Simulation summary

Compound, Space group, Case, Method, Remark, Result, observed
KNbS3, Cmc21, "gap: HSE06, wavelength: 589, thickness: 500", "r2SCAN with independent particles and HSE06's gap, at 589 nm", -, refractive index n (λ = 589 nm) 3.08; birefringence (λ = 589 nm) 0.936, -
BaSbSe2I, Cmcm, "gap: HSE06, wavelength: 589, thickness: 500", "PBE with independent particles and HSE06's gap, at 589 nm", -, refractive index n (λ = 589 nm) 3.24; birefringence (λ = 589 nm) 1.381, -
CsPdTlAs2, Cmcm, "gap: HSE06, wavelength: 589, thickness: 500", "an independent-particle absorption spectrum (r2SCAN+rVV10, shifted to HSE06's gap)", on HSE06's gap, refractive index n (λ = 589 nm) 3.18; birefringence (λ = 589 nm) 1.219, -
Ca2ZnH6, Fm-3m, "gap: own, wavelength: 589, thickness: 500", "r2SCAN with independent particles and LDA's gap, at 589 nm", -, refractive index n (λ = 589 nm) 3.11; birefringence (λ = 589 nm) 0.000, -
LuAlO3 (LuAP), R3c, -, "r2SCAN with independent particles and HSE06's gap, at 589 nm", -, refractive index n (λ = 589 nm) 1.95, "LuAlO3 (Pnma): refractive index 1.94 (298 K, Ce-activated)"
vacancy-ordered double perovskite cesium tellurium chloride, -, "gap: HSE06, wavelength: 589, thickness: 500", "r2SCAN+rVV10 with independent particles and HSE06's gap, at 589 nm", -, refractive index n (λ = 589 nm) 2.09; birefringence (λ = 589 nm) 0.000, -
K3ICl4, P-3m1, "gap: HSE06, wavelength: 589, thickness: 500", "PBE with independent particles and HSE06's gap, at 589 nm", -, refractive index n (λ = 589 nm) 1.69; birefringence (λ = 589 nm) 0.392, -
BiAuO2, P21/m, "gap: HSE06, wavelength: 589, thickness: 500", "r2SCAN with independent particles and HSE06's gap, at 589 nm", -, refractive index n (λ = 589 nm) 2.78; birefringence (λ = 589 nm) 0.352, -